crystal, functional, computed band-gap energy [eV]
pyrochlore-type Sc2Si2O7, HSE06 hybrid DFT, 5.7